Relaxed structures from a DFT study of the reaction Si-O + H2 → Si-H + H-O of one molecule with one Si-O bond in amorphous Zn2SiO4

They can include metastable forms, forms that only their symmetry keeps from distorting, and reference structures, such as a clean host or a free molecule. Many lattices were held, and may come from another functional. Learned potentials proposed many of the starting structures, and made any amorphous part.

A cell of the film with the gas or its products, at a minimum along the reaction's path (2 H, 64 O, 16 Si and 32 Zn atoms), relaxed in r2SCAN+rVV10:
114
Lattice="10.739 0.0169 0.0039 0.0152 11.0686 -0.0798 0.0043 -0.0804 10.8331" pbc="T T T"
Si 3.409 3.839 0.102
Si 2.983 6.906 0.211
Zn 6.152 8.205 0.194
O 10.218 8.946 0.194
O 3.513 0.203 0.265
O 3.653 5.434 0.419
O 8.205 7.116 0.427
O 6.469 1.434 0.638
O 9.579 2.912 0.582
Si 7.402 0.105 0.685
Zn 0.816 2.6 0.909
Zn 10.444 10.697 0.989
O 10.577 6.466 1.084
Si 9.574 7.761 1.094
Zn 3.197 9.405 1.057
O 6.461 9.929 1.096
Zn 4.568 1.278 1.459
O 3.755 3.103 1.534
O 6.638 4.216 1.523
O 2.486 7.559 1.624
O 8.677 0.211 1.719
O 5.79 7.116 1.709
Zn 7.453 5.932 1.886
Zn 8.293 3.212 2.002
O 0.949 4.254 2.113
Si 10.682 5.5 2.38
Zn 4.934 4.383 2.491
O 9.312 8.214 2.63
O 2.92 10.413 2.634
O 1.404 1.634 2.713
O 9.154 4.983 2.797
Zn 6.125 9.997 3.003
O 0.292 10.386 2.977
O 5.447 0.786 3.176
Si 5.354 7.112 3.262
Si 1.655 0.179 3.375
Zn 2.427 6.668 3.429
O 7.835 2.149 3.536
O 4.207 5.963 3.478
Zn 8.94 11.014 3.545
O 0.528 6.347 3.643
Zn 1.488 3.25 3.673
Zn 0.206 8.502 3.84
O 4.921 8.607 3.757
O 6.752 6.573 3.931
Si 6.271 1.934 3.991
O 5.369 3.273 4.037
Zn 8.267 8.002 4.342
O 7.52 9.804 4.306
Zn 3.488 9.691 4.431
O 2.045 8.286 4.692
O 2.2 0.182 4.928
Zn 9.421 4.979 4.861
O 10.637 3.462 5.084
O 2.348 4.072 5.177
O 9.535 0.675 5.344
Zn 8.774 2.413 5.43
O 6.532 1.445 5.52
Zn 4.193 3.614 5.51
O 8.876 6.636 5.537
O 10.011 9.129 5.472
Zn 6.978 5.834 5.759
O 7.971 4.027 6.029
Si 1.037 3.934 6.212
O 3.247 6.667 6.216
Zn 6.854 9.721 6.155
Si 2.338 8.009 6.293
Si 9.847 10.502 6.304
O 5.249 4.963 6.563
O 6.554 7.835 6.561
O 4.217 2.043 6.722
Zn 10.186 7.085 6.827
O 3.258 9.276 6.824
Zn 2.277 0 6.867
Si 5.64 1.281 6.889
O 0.496 5.246 6.966
O 5.535 10.774 7.03
O 1.407 2.768 7.264
Si 4.046 5.78 7.312
O 1.124 7.911 7.303
O 8.507 10.378 7.293
O 0.356 10.862 7.266
Zn 7.115 3.955 7.778
O 6.552 2.027 8.025
O 3.09 4.778 8.098
Si 6.363 7.295 8.063
Zn 0.478 1.479 8.326
Zn 3.249 2.766 8.313
O 7.215 5.933 8.267
O 4.743 6.939 8.276
Zn 8.024 0.907 8.542
O 9.623 7.66 8.649
O 2.473 0.876 8.701
H 4.997 10.291 8.692
O 9.527 2.142 8.827
Zn 3.698 8.777 8.76
Zn 1.237 5.077 8.926
Zn 8.54 9.172 9.021
O 6.699 8.391 9.194
Zn 0.659 8.209 9.327
H 4.765 10.24 9.436
O 10.137 4.703 9.535
Zn 8.76 6.116 9.501
O 7.754 3.813 9.702
O 2.06 9.571 9.698
O 4.509 3.196 9.869
Si 9.302 3.364 9.895
O 1.873 6.722 9.871
O 8.077 10.793 9.981
Si 2.23 0.089 10.116
O 1.943 3.429 10.333
O 4.087 8.025 10.602
Zn 6.256 3.127 10.664
O 0.855 0.664 10.808

A cell of the film after the reaction (2 H, 64 O, 16 Si and 32 Zn atoms), relaxed in r2SCAN+rVV10:
114
Lattice="10.739 0.0169 0.0039 0.0152 11.0686 -0.0798 0.0043 -0.0804 10.8331" pbc="T T T"
O 0.943 0.755 0.097
Si 3.415 3.843 0.186
Zn 6.204 8.16 0.227
O 10.24 8.955 0.219
O 3.623 0.075 0.285
Si 2.941 6.925 0.309
O 8.277 7.105 0.428
O 3.56 5.438 0.507
O 6.487 1.385 0.604
Si 7.477 0.098 0.676
O 9.618 2.966 0.671
Zn 0.841 2.621 1.003
Zn 10.497 10.687 1.037
O 10.634 6.467 1.134
Si 9.629 7.76 1.117
O 6.623 9.87 1.084
Zn 3.377 9.369 1.344
Zn 4.609 1.249 1.465
O 5.886 6.805 1.534
O 3.771 3.064 1.595
O 6.685 4.055 1.639
O 8.734 0.318 1.718
O 2.411 7.584 1.699
Zn 7.566 5.77 1.758
Zn 8.316 3.042 2.099
O 1.017 4.309 2.202
Si 10.728 5.538 2.458
Zn 4.987 4.263 2.609
O 9.375 8.215 2.644
O 2.867 10.596 2.719
O 1.239 1.684 2.825
O 9.195 4.994 2.843
Si 5.357 7.052 3.042
Zn 6.183 9.971 2.979
O 0.256 10.385 3.045
O 4.78 8.585 3.109
O 5.493 0.746 3.187
O 4.224 5.926 3.418
Si 1.558 0.249 3.508
Zn 2.473 6.709 3.514
Zn 8.991 11.042 3.559
O 7.822 2.077 3.697
O 0.561 6.41 3.724
Zn 1.47 3.285 3.772
O 6.68 6.717 3.934
Zn 0.248 8.527 3.924
Si 6.254 1.825 4.137
O 5.353 3.169 4.186
O 7.604 9.79 4.218
Zn 8.28 7.962 4.251
Zn 3.635 9.829 4.331
O 2.174 8.41 4.763
Zn 9.368 4.974 4.902
O 2.007 0.274 5.065
O 10.615 3.483 5.168
O 2.333 4.068 5.289
O 9.548 0.687 5.406
Zn 8.803 2.426 5.525
O 8.812 6.647 5.542
O 10.006 9.133 5.544
Zn 4.161 3.572 5.627
O 4.978 10.169 5.621
O 6.464 1.27 5.675
Zn 6.9 5.904 5.733
O 7.934 4.042 6.043
Zn 6.843 9.708 6.013
Si 1.008 3.931 6.312
O 3.276 6.705 6.262
Si 2.367 8.048 6.361
H 4.5 9.751 6.377
Si 9.785 10.505 6.361
O 5.248 4.977 6.596
O 6.491 7.859 6.607
Zn 10.147 7.11 6.808
O 4.219 2.057 6.887
Zn 2.147 -0.045 6.951
O 0.46 5.255 7.04
Si 5.642 1.337 7.099
O 3.201 9.253 7.151
O 8.352 10.409 7.247
O 1.093 7.891 7.287
O 1.36 2.761 7.367
Si 4.041 5.777 7.353
O 0.219 10.833 7.434
H 5.558 0.034 7.808
Zn 7.155 4.071 7.827
O 6.644 2.166 8.089
O 3.068 4.777 8.119
Si 6.319 7.333 8.111
O 7.212 6.001 8.335
Zn 3.179 2.764 8.444
O 4.725 6.899 8.365
Zn 0.49 1.458 8.484
Zn 8.079 0.976 8.585
O 9.583 7.716 8.628
O 2.467 0.84 8.782
O 9.551 2.207 8.922
Zn 1.254 5.136 8.966
Zn 3.498 8.55 8.973
Zn 8.466 9.199 8.979
O 6.611 8.48 9.208
Zn 0.589 8.268 9.323
Zn 8.795 6.149 9.504
O 10.183 4.758 9.62
O 7.793 3.913 9.807
O 1.988 9.557 9.775
O 4.529 3.247 9.941
O 1.929 6.812 9.864
Si 9.335 3.43 9.991
O 8.178 10.819 9.974
Si 2.284 0.035 10.209
O 1.964 3.402 10.387
Zn 6.292 3.111 10.691
O 4.106 8.015 10.756

A cell of the film with the gas or its products, at a minimum along the reaction's path (2 H, 64 O, 16 Si and 32 Zn atoms), relaxed in r2SCAN+rVV10:
114
Lattice="10.7586 0.0829 0.1027 0.0851 10.853 0.1202 0.1073 0.1251 11.2043" pbc="T T T"
O 0.26 7.711 0.185
O 8.779 3.245 0.316
Zn 0.755 4.343 0.515
O 5.325 7.717 0.51
Zn 3.385 7.21 0.589
Zn 5.338 1.06 0.949
Zn 2.4 1.878 0.905
Zn 7.042 6.892 0.94
O 7.31 0.546 1.171
O 4.4 4.835 1.213
Si 8.349 10.063 1.207
O 2.024 5.864 1.295
O 1.853 0.112 1.538
Si 3.026 9.785 1.506
Si 9.122 3.329 1.882
O 7.559 8.781 1.855
O 4.512 10.326 1.895
Zn 0.843 7.39 2.049
O 2.199 3.414 2.123
Zn 6.026 4.018 2.123
O 10.191 4.544 2.126
Si 3.057 4.838 2.139
Zn 5.624 8.831 2.192
O 2.602 8.402 2.32
O 9.533 10.236 2.308
O 5.044 2.337 2.437
O 6.784 5.794 2.504
Zn 0.274 0.266 2.568
O 9.983 2.056 2.632
O 7.729 3.149 2.735
Zn 8.013 1.174 3.026
Zn 0.569 3.318 3.265
O 3.284 5.38 3.622
O 5.266 7.652 3.663
O 10.627 8.011 3.71
Zn 8.802 8.829 3.685
Si 4.947 1.732 3.927
Si 6.465 6.582 3.905
O 6.243 0.671 4.073
Zn 3.348 7.649 4.058
O 3.517 1.072 4.153
O 1.112 0.25 4.327
O 7.801 7.374 4.43
O 3.431 9.401 4.899
O 8.538 10.595 4.861
O 0.583 3.951 5.015
O 5.231 2.829 5.07
O 6.15 5.546 5.109
O 1.845 7.034 5.143
Si 2.69 10.829 5.094
Zn 2.165 5.095 5.24
Si 0.376 7.711 5.159
Si 7.042 0.211 5.487
Zn 10.296 0.184 5.595
O 8.753 4.139 5.642
H 2.217 2.57 5.693
Zn 6.958 3.5 5.669
Zn 8.397 6.105 5.81
O 0.23 9.115 5.985
O 10.196 6.751 6.067
Si 10.191 3.571 6.201
O 10.089 1.948 6.349
H 2.088 2.11 6.267
O 7.304 1.513 6.436
Zn 4.806 5.739 6.508
O 6.213 10.058 6.46
O 2.734 0.16 6.569
O 3.317 4.458 6.616
Zn 4.31 9.293 6.714
Zn 4.408 2.908 6.831
O 3.994 7.366 7.225
O 5.942 4.267 7.375
O 10.58 4.233 7.649
O 7.953 5.978 7.726
Zn 8.792 1.603 7.835
Zn 10.734 6.156 7.814
Zn 10.886 9.115 8.018
Zn 5.868 0.28 8.067
O 1.842 5.991 8.242
O 9.347 10.271 8.239
Zn 2.254 4.096 8.278
O 4.708 1.859 8.403
Si 7.054 4.783 8.426
Si 2.863 7.229 8.426
Zn 2.846 0.335 8.496
O 1.826 2.247 8.522
O 1.929 8.57 8.574
O 4.48 9.947 8.657
O 7.978 3.512 8.817
O 10.038 7.578 9.034
Zn 7.766 7.229 9.186
O 7.374 0.699 9.289
O 9.967 1.986 9.393
O 7.13 8.987 9.352
Si 8.285 10.131 9.453
Si 0.773 1.715 9.642
Zn 9.723 3.957 9.608
O 1.183 0.139 9.678
O 3.697 3.903 9.741
O 6.463 5.614 9.703
O 3.738 6.992 9.806
Si 4.519 2.514 9.907
Zn 5.033 8.795 10.043
Zn 4.743 5.35 10.45
O 10.732 5.453 10.374
Zn 1.38 9.211 10.408
Zn 7.716 2.255 10.497
Si 10.158 6.976 10.565
O 3.805 1.377 10.845
O 5.876 2.757 10.793
O 9.03 9.991 10.91
O 1.006 2.601 11.022
O 8.624 6.889 11.025
O 3.152 9.296 11.2

A cell of the film with the gas or its products, at a minimum along the reaction's path (2 H, 64 O, 16 Si and 32 Zn atoms), relaxed in r2SCAN+rVV10:
114
Lattice="10.7586 0.0829 0.1027 0.0851 10.853 0.1202 0.1073 0.1251 11.2043" pbc="T T T"
O 0.274 7.735 0.208
O 8.804 3.265 0.28
Zn 0.787 4.329 0.506
O 5.335 7.747 0.522
Zn 3.416 7.223 0.58
Zn 2.411 1.92 0.847
Zn 5.334 1.102 0.893
Zn 7.056 6.922 0.976
O 7.298 0.581 1.121
O 4.396 4.841 1.21
Si 8.334 10.095 1.24
O 2.069 5.983 1.349
O 1.865 0.174 1.519
Si 3.032 9.834 1.521
Si 9.129 3.403 1.842
O 4.554 10.335 1.802
O 7.562 8.821 1.934
O 2.127 3.498 2.004
O 10.186 4.624 2.092
Si 3.057 4.883 2.138
Zn 0.876 7.478 2.091
Zn 6.006 4.071 2.164
Zn 5.608 8.824 2.219
O 9.493 10.357 2.353
O 5.112 2.326 2.453
O 6.682 5.877 2.542
O 2.596 8.548 2.459
Zn 0.293 0.332 2.566
O 9.984 2.133 2.625
O 7.733 3.241 2.677
Zn 8.036 1.271 2.922
Zn 0.53 3.428 3.264
O 3.298 5.278 3.654
O 10.59 8.063 3.731
Zn 8.754 8.823 3.747
O 5.211 7.738 3.769
Si 5.069 1.625 3.901
O 3.757 0.717 3.986
O 6.455 0.671 4.047
Si 6.38 6.603 3.981
H 2.727 2.823 4.187
Zn 3.316 7.807 4.191
O 1.192 0.304 4.326
O 7.739 7.358 4.5
H 2.225 2.655 4.714
O 0.496 3.967 5.049
O 8.64 10.453 5.005
O 5.185 2.647 5.135
O 6.056 5.51 5.122
O 1.799 7.008 5.085
Si 2.755 10.912 5.135
Zn 2.12 5.091 5.234
Si 0.349 7.728 5.174
O 3.24 9.389 5.363
Si 7.14 0.133 5.507
Zn 10.363 0.179 5.583
O 8.655 4.072 5.704
Zn 8.361 6.05 5.827
Zn 6.836 3.4 5.88
O 0.295 9.125 6.024
O 10.152 6.785 6.084
Si 10.124 3.55 6.235
O 2.839 0.819 6.441
O 10.093 1.923 6.362
O 6.233 10.001 6.409
O 7.317 1.409 6.516
Zn 4.718 5.514 6.537
Zn 3.874 2.499 6.622
O 3.199 4.282 6.582
Zn 4.533 9.083 6.788
O 4.009 7.23 7.224
O 5.915 4.248 7.463
O 10.529 4.226 7.673
O 7.964 5.97 7.76
Zn 10.697 6.145 7.819
Zn 8.834 1.501 7.858
Zn 5.87 0.376 8.002
Zn 10.853 9.087 8.043
O 1.825 5.982 8.22
Zn 2.234 4.1 8.311
O 9.305 10.227 8.288
Zn 2.857 0.347 8.414
O 4.657 1.878 8.36
Si 2.863 7.201 8.418
O 1.794 2.258 8.509
Si 7.054 4.78 8.465
O 1.953 8.563 8.539
O 4.486 9.958 8.591
O 7.983 3.506 8.834
O 10.043 7.563 9.072
Zn 7.78 7.204 9.235
O 7.326 0.664 9.328
O 9.948 1.937 9.4
O 7.089 8.947 9.386
Si 8.233 10.101 9.498
Si 0.762 1.688 9.62
Zn 9.735 3.942 9.612
O 1.287 10.965 9.716
O 3.654 3.917 9.764
O 6.489 5.616 9.757
O 3.743 6.998 9.801
Si 4.504 2.532 9.854
Zn 5.035 8.823 10.038
Zn 4.751 5.338 10.446
O 10.767 5.457 10.394
Zn 1.392 9.199 10.378
Zn 7.708 2.264 10.482
Si 10.18 6.973 10.608
O 5.861 2.782 10.739
O 3.803 1.388 10.807
O 8.996 9.953 10.948
O 0.972 2.564 11.003
O 8.649 6.882 11.082
O 3.121 9.267 11.242

A cell of the film with the gas or its products, at a minimum along the reaction's path (2 H, 64 O, 16 Si and 32 Zn atoms), relaxed in r2SCAN+rVV10:
114
Lattice="10.7586 0.0829 0.1027 0.0851 10.853 0.1202 0.1073 0.1251 11.2043" pbc="T T T"
O 0.256 7.707 0.197
O 8.758 3.32 0.31
Zn 0.759 4.37 0.533
O 5.371 7.783 0.523
Zn 3.469 7.226 0.579
Zn 2.437 1.93 0.809
Zn 5.379 1.1 0.866
Zn 7.1 6.957 0.978
O 7.399 0.594 1.154
O 4.424 4.84 1.155
Si 8.418 10.09 1.2
O 2.113 5.973 1.336
O 1.871 0.204 1.485
Si 3.033 9.865 1.508
O 4.554 10.383 1.801
Si 9.109 3.393 1.877
O 7.586 8.842 1.881
O 2.146 3.477 1.985
Zn 0.923 7.445 2.05
O 10.205 4.577 2.145
Si 3.095 4.847 2.109
Zn 6.002 4.122 2.225
Zn 5.643 8.889 2.205
O 9.648 10.208 2.25
O 5.086 2.36 2.349
O 2.601 8.599 2.472
Zn 0.314 0.338 2.558
O 9.937 2.086 2.596
O 6.665 5.955 2.56
O 7.719 3.251 2.743
Zn 7.996 1.254 3.006
Zn 0.582 3.293 3.261
O 3.394 5.186 3.621
O 10.585 7.91 3.649
Zn 8.838 8.864 3.676
Si 4.923 1.726 3.825
O 5.217 7.853 3.801
O 6.218 0.651 4.025
O 3.493 1.028 3.954
Si 6.397 6.722 3.987
O 1.088 0.499 4.342
Zn 3.322 8.147 4.264
O 7.774 7.465 4.489
O 8.553 10.663 4.785
O 5.242 2.84 4.953
O 1.897 7.088 5.041
O 0.677 3.816 5.051
Zn 2.197 5.11 5.143
O 6.122 5.627 5.138
Si 0.363 7.64 5.085
Si 2.519 0.357 5.194
Si 7.048 0.207 5.422
O 3.318 9.731 5.433
Zn 10.306 0.178 5.6
O 8.77 4.131 5.613
Zn 6.947 3.491 5.663
Zn 8.419 6.105 5.768
O 10.293 6.585 5.982
O 10.847 9.114 5.979
H 3.198 1.458 6.119
Si 10.204 3.567 6.204
O 7.246 1.49 6.416
O 10.049 1.953 6.39
O 6.314 9.997 6.426
Zn 4.757 5.625 6.506
Zn 4.243 2.766 6.639
O 3.244 4.386 6.574
O 1.605 0.157 6.807
Zn 4.576 9.143 6.785
H 1.365 1.064 7.124
O 4.019 7.311 7.213
O 5.946 4.213 7.335
O 10.594 4.243 7.654
O 7.973 5.961 7.687
Zn 8.763 1.611 7.837
Zn 10.756 6.18 7.81
Zn 0.245 9.151 7.82
Zn 5.92 0.37 7.982
Zn 2.21 4.069 8.238
O 9.371 10.26 8.215
O 4.679 1.848 8.3
O 1.871 5.996 8.252
Si 7.058 4.762 8.371
Si 2.894 7.226 8.432
O 1.749 2.2 8.452
Zn 2.85 0.195 8.638
O 1.985 8.589 8.582
O 4.528 9.971 8.61
O 7.994 3.502 8.783
O 10.085 7.603 9.019
Zn 7.786 7.195 9.162
O 7.386 0.676 9.265
O 7.137 8.961 9.305
O 9.926 1.965 9.428
Si 8.3 10.105 9.418
Si 0.74 1.708 9.644
Zn 9.728 3.97 9.603
O 6.462 5.597 9.643
O 1.168 0.137 9.745
O 3.683 3.88 9.679
Si 4.512 2.489 9.8
O 3.807 7.015 9.791
Zn 5.108 8.799 10.021
Zn 4.752 5.306 10.399
O 10.749 5.463 10.379
Zn 1.342 9.191 10.429
Zn 7.757 2.253 10.489
Si 10.17 6.988 10.548
O 3.77 1.345 10.712
O 5.875 2.693 10.683
O 9.024 9.96 10.885
O 1.008 2.645 10.964
O 8.626 6.893 10.999
O 3.116 9.261 11.245

A cell of the film after the reaction (2 H, 64 O, 16 Si and 32 Zn atoms), relaxed in r2SCAN+rVV10:
114
Lattice="10.7586 0.0829 0.1027 0.0851 10.853 0.1202 0.1073 0.1251 11.2043" pbc="T T T"
O 8.748 3.305 0.305
O 0.195 7.63 0.289
Zn 3.431 7.284 0.507
O 5.358 7.753 0.517
Zn 0.742 4.27 0.558
Zn 2.477 1.949 0.81
Zn 5.427 1.074 0.878
Zn 7.084 6.914 1
O 7.424 0.572 1.134
O 4.433 4.79 1.141
Si 8.438 10.066 1.179
O 2.159 6 1.33
O 1.879 0.251 1.504
Si 2.987 9.873 1.51
O 4.535 10.361 1.706
O 7.577 8.825 1.826
Si 9.083 3.385 1.874
O 2.133 3.492 1.971
Si 3.108 4.854 2.094
Zn 0.95 7.386 2.103
O 10.193 4.551 2.159
Zn 5.632 8.884 2.174
O 9.654 10.17 2.245
O 5.06 2.335 2.336
Zn 5.981 4.113 2.252
Zn 0.287 0.341 2.523
O 2.595 8.617 2.481
O 9.898 2.069 2.591
O 6.622 5.954 2.589
O 7.691 3.242 2.736
Zn 7.984 1.243 3.003
Zn 0.569 3.239 3.28
O 3.412 5.165 3.611
O 10.557 7.867 3.642
Zn 8.839 8.863 3.671
Si 4.909 1.722 3.823
O 5.193 7.893 3.787
O 6.207 0.65 4.008
O 3.495 1.004 3.957
Si 6.359 6.751 3.998
O 1.069 0.613 4.28
Zn 3.313 8.198 4.292
O 7.741 7.499 4.48
O 8.539 10.671 4.772
O 5.225 2.844 4.942
O 0.645 3.878 5.037
O 1.888 7.096 5.018
Zn 2.201 5.12 5.12
Si 0.36 7.674 5.076
Si 2.462 0.414 5.198
O 6.08 5.674 5.158
Si 7.033 0.216 5.412
Zn 10.295 0.283 5.55
O 3.247 9.77 5.468
O 8.735 4.196 5.57
Zn 6.926 3.51 5.659
Zn 8.406 6.154 5.758
O 0.146 9.114 5.779
O 10.265 6.675 6.02
H 3.114 1.528 6.102
Si 10.165 3.642 6.185
O 7.239 1.503 6.395
O 9.98 2.033 6.353
O 6.286 10.015 6.419
Zn 4.73 5.657 6.525
Zn 4.216 2.772 6.638
O 3.23 4.407 6.573
O 1.479 0.243 6.724
Zn 4.515 9.222 6.817
O 3.99 7.359 7.207
H 1.526 1.081 7.276
O 5.921 4.225 7.324
O 10.541 4.321 7.635
O 7.949 5.951 7.659
Zn 0.551 9.507 7.663
Zn 8.754 1.647 7.818
Zn 10.77 6.268 7.823
Zn 5.956 0.354 7.99
Zn 2.185 4.09 8.228
O 9.504 10.253 8.199
O 4.758 1.845 8.257
O 1.872 6.023 8.277
O 1.688 2.249 8.402
Si 7.03 4.773 8.361
Si 2.894 7.252 8.445
O 1.999 8.62 8.649
O 4.668 9.871 8.711
O 7.964 3.509 8.785
Zn 7.97 7.153 9.139
O 10.071 7.549 9.133
O 7.462 0.633 9.232
O 7.293 8.91 9.269
O 9.92 1.962 9.421
Si 8.425 10.088 9.379
Si 0.747 1.705 9.601
Zn 9.728 3.966 9.557
O 6.437 5.617 9.627
Zn 3.152 10.633 9.56
Si 4.521 2.453 9.743
O 3.694 3.845 9.663
O 3.842 7.008 9.775
O 1.226 10.965 9.835
Zn 5.4 8.565 9.916
Zn 4.747 5.274 10.406
O 10.787 5.387 10.412
Zn 7.771 2.233 10.468
Zn 1.018 9.174 10.45
O 3.73 1.303 10.634
Si 10.157 6.878 10.629
O 5.862 2.595 10.676
O 9.113 9.957 10.876
O 1.027 2.578 10.96
O 8.612 6.742 11.06
O 2.927 9.3 11.23

A cell of the film with the gas or its products, at a minimum along the reaction's path (2 H, 64 O, 16 Si and 32 Zn atoms), relaxed in r2SCAN+rVV10:
114
Lattice="11.0656 0.1353 -0.1049 0.1391 10.9908 -0.0523 -0.1065 -0.0518 11.2857" pbc="T T T"
Zn 8.985 7.895 -0.078
O 0.76 1.8 -0.015
Si 0.804 6.072 0.079
O 2.385 6.421 0.338
O 10.077 10.234 0.341
O 4.492 7.934 0.405
O 7.588 6.614 0.501
O 10.921 7.478 0.455
Zn 0.807 9.371 0.486
O 6.389 2.087 0.592
O 0.37 4.621 0.688
O 8.614 3.625 0.843
Zn 6.375 8.02 1.175
O 7.948 9.14 1.208
O 3.394 1.509 1.251
Zn 1.909 2.812 1.414
Si 9.148 10.094 1.705
Zn 7.762 5.128 1.771
Zn 3.454 8.237 2.076
O 8.522 0.575 2.202
O 1.692 9.072 2.185
Zn 6.921 1.66 2.428
O 3.01 4.355 2.408
Zn 10.759 4.683 2.48
O 4.683 10.416 2.481
Si 3.807 0.883 2.694
Zn 0.162 7.785 2.701
O 6.182 5.018 2.789
O 0.712 2.957 2.935
O 0.927 6.075 2.895
O 5.519 8.152 2.938
O 10.109 9.454 2.888
O 9.208 5.603 3.033
Zn 4.743 3.879 3.11
O 5.005 1.869 3.276
Si 2.393 5.533 3.37
O 3.362 6.836 3.461
Zn 1.03 10.405 3.517
O 2.571 0.689 3.685
Si 5.502 9.607 3.685
Zn 6.119 6.529 3.918
O 6.913 10.27 3.98
Zn 8.952 0.783 4.086
O 10.849 1.055 4.14
O 7.581 2.262 4.178
O 7.86 7.515 4.216
Si 0.434 2.386 4.445
Si 8.897 6.313 4.467
O 10.491 3.674 4.947
O 2.159 4.963 4.872
Zn 5.839 2.054 5.144
O 10.296 6.852 5.139
O 4.62 9.418 5.068
Zn 3.783 7.611 5.231
Zn 7.95 9.179 5.198
Zn 8.592 3.429 5.3
O 4.76 3.701 5.251
O 1.524 9.887 5.367
O 8.151 5.282 5.495
O 1.592 2.244 5.597
Zn 0.401 5.211 5.623
Zn 2.5 0.51 5.73
O 5.242 6.34 5.673
O 8.993 10.843 5.761
Zn 2.729 3.601 6.186
O 6.304 0.692 6.389
Si 5.066 4.886 6.36
O 2.218 7.45 6.365
Si 1.72 8.974 6.688
Si 7.848 0.741 6.82
O 8.464 2.262 6.911
Zn 5.03 10.301 6.922
Zn 10.019 7.556 6.983
O 8.261 8.399 6.998
O 3.786 1.178 7.097
O 6.229 4.394 7.372
O 3.733 4.837 7.356
Zn 7.759 5.585 7.412
O 0.997 4.923 7.485
O 0.27 8.798 7.468
O 2.885 9.724 7.52
Zn 10.144 10.391 7.509
O 9.632 5.901 7.917
Zn 2.493 6.275 7.926
O 5.97 9.239 8.166
O 8.35 11.003 8.154
Si 7.327 8.428 8.387
Si 10.9 5.1 8.529
Zn 9.383 2.222 8.589
Si 3.451 1.309 8.691
O 6.982 6.838 8.669
O 1.837 1.359 8.867
H 6.289 1.776 8.852
H 6.265 1.047 9.007
Zn 5.075 4.104 9.027
O 10.55 0.601 9.076
O 10.406 3.72 9.189
O 3.085 7.476 9.376
Zn 3.239 9.439 9.416
O 4.031 2.614 9.481
O 8.326 8.861 9.644
O 4.084 0.13 9.661
O 0.545 5.924 9.749
Si 0.882 0.715 10.015
O 6.857 3.918 10.049
Zn 8.908 10.782 10.065
O 8.501 1.793 10.334
Zn 6.591 5.867 10.274
O 4.612 5.546 10.367
O 1.627 10.245 10.405
Si 3.633 6.768 10.745
Zn 4.591 1.488 11.075
Si 7.479 2.831 11.071
Zn 10.244 3.171 11.135

A cell of the film after the reaction (2 H, 64 O, 16 Si and 32 Zn atoms), relaxed in r2SCAN+rVV10:
114
Lattice="11.0656 0.1353 -0.1049 0.1391 10.9908 -0.0523 -0.1065 -0.0518 11.2857" pbc="T T T"
Si 0.812 6.117 0.013
Zn 9.028 7.89 -0.049
O 2.401 6.37 0.299
O 10.98 7.557 0.404
O 10.137 10.361 0.393
O 7.601 6.654 0.482
O 4.536 7.801 0.457
Zn 0.843 9.432 0.488
O 6.443 2.121 0.602
O 0.293 4.707 0.616
O 8.658 3.668 0.89
O 3.451 1.505 1.191
Zn 6.397 8.068 1.18
O 8.016 9.148 1.207
Zn 1.961 2.798 1.404
Si 9.178 10.138 1.727
Zn 7.768 5.181 1.761
Zn 3.478 8.241 2.055
O 8.462 0.573 2.25
O 1.72 9.083 2.187
O 3.005 4.326 2.408
Zn 10.702 4.736 2.399
Zn 6.882 1.712 2.454
O 4.651 10.423 2.542
Si 3.79 0.903 2.66
Zn 0.192 7.789 2.671
O 0.613 2.964 2.795
O 6.195 5.077 2.778
O 0.933 6.072 2.864
O 10.152 9.475 2.893
O 9.217 5.764 2.976
O 5.554 8.184 2.958
Zn 4.769 3.924 3.117
O 4.953 1.889 3.3
Si 2.391 5.524 3.346
O 3.377 6.82 3.421
Zn 0.985 10.416 3.514
O 2.487 0.755 3.577
Si 5.498 9.624 3.722
Zn 6.162 6.561 3.945
Zn 8.85 0.813 4.137
O 10.75 1.073 4.063
O 6.875 10.33 4.073
O 7.477 2.263 4.236
O 7.884 7.608 4.248
Si 0.294 2.429 4.31
Si 8.923 6.396 4.446
O 10.348 3.744 4.764
O 2.168 5.001 4.868
O 10.336 6.884 5.127
O 4.62 9.385 5.104
Zn 5.713 2.05 5.209
O 4.834 3.821 5.195
Zn 3.74 7.569 5.187
Zn 7.968 9.238 5.243
Zn 8.48 3.487 5.292
O 8.141 5.362 5.449
O 1.591 10.006 5.406
O 1.41 2.365 5.479
Zn 2.41 0.708 5.588
Zn 0.376 5.164 5.572
O 5.263 6.425 5.702
O 8.921 10.93 5.845
Zn 2.715 3.603 6.171
Si 5.084 4.95 6.357
O 2.224 7.534 6.378
O 6.198 0.731 6.537
Si 1.779 9.071 6.72
O 3.601 1.815 6.754
Si 7.765 0.825 6.91
O 8.38 2.35 6.938
Zn 5.074 10.064 6.917
Zn 10.122 7.615 6.959
O 8.353 8.481 7.039
O 6.264 4.461 7.358
O 1.028 4.919 7.431
O 3.767 4.873 7.361
Zn 7.804 5.631 7.386
O 0.309 8.91 7.471
Zn 10.13 10.475 7.506
O 2.979 9.757 7.582
O 9.683 5.941 7.84
Zn 2.53 6.305 7.9
O 8.203 0.148 8.305
Si 3.638 1.432 8.33
O 6.097 9.283 8.313
H 4.444 0.211 8.394
Si 7.464 8.449 8.447
Si 10.935 5.135 8.475
Zn 9.394 2.278 8.574
O 7.102 6.869 8.702
O 2.128 1.308 8.898
O 10.687 0.717 8.982
Zn 5.186 4.067 9.016
O 10.438 3.766 9.149
O 4.427 2.371 9.39
O 3.142 7.467 9.381
Zn 3.287 9.455 9.522
O 0.574 5.988 9.677
O 8.48 8.904 9.668
H 5.485 10.123 9.887
Si 1.011 0.774 9.956
O 6.951 3.943 10.049
Zn 8.989 10.845 10.108
O 4.637 5.486 10.327
Zn 6.606 5.877 10.274
O 8.596 1.854 10.372
O 1.679 10.291 10.398
O 4.746 10.392 10.478
Si 3.666 6.711 10.736
Zn 4.717 1.276 11.063
Si 7.539 2.871 11.106
Zn 10.29 3.194 11.102
O 0.765 1.836 11.178
